Computed values

r²SCAN run on Li3As [Pm-3m], (111) facet, 6.8 Å thick film finished: electron affinity = 3.8 eV
PBEsol run on SnPtTeSSe2, neutral Se antisite on the Pt site in a sheet, supercell size: 36 atoms (remark: doubtful) finished: electron affinity = 4.4 eV
PBE0@PBE run on ZrO2 [P42/nmc], (100) surface, 9.0 Å film finished: electron affinity = 1.0 eV [lab value: ZrO2 (phase not stated): electron affinity 2.5 eV]
HSE06@PBE run on β-ZrI2, nanosheet, 2L (remark: doubtful: the result may have an error that comes from the set-up or the analysis) finished: electron affinity = 3.3 eV
PW91 run on SrCd2P2 [P-3m1], (0001) facet, 7.3 Å thick film finished: electron affinity = 3.4 eV
PBEsol run on orthorhombic CaCl2 [Pnnm], (001) facet, 6.2 Å thick film finished: electron affinity = 1.7 eV
LDA run on ZrGeTe4 [Cmc2_1], (110) facet, 7.7 Å thick film finished: electron affinity = 4.6 eV
HSE06 run on InGaPSb [P3m1], (11-20) facet, 8.4 Å thick film finished: electron affinity = 3.6 eV
r²SCAN run on InAl2Sb3 [P3m1], (11-20) facet, 8.9 Å thick film finished: electron affinity = 4.0 eV
PBE run on AlN [Fm-3m], (001) surface, 4.0 Å film finished: electron affinity = 1.9 eV [lab value: AlN (wurtzite, P63mc): electron affinity 1.9 eV (298 K)]
r²SCAN run on Ge2Sc2SeTe4 [Cm], (010) facet, 5.8 Å thick film finished: electron affinity = 3.6 eV
PBE+D3(BJ) run on wurtzite BP [P6_3mc], (11-20) facet, 6.3 Å thick film finished: electron affinity = 4.3 eV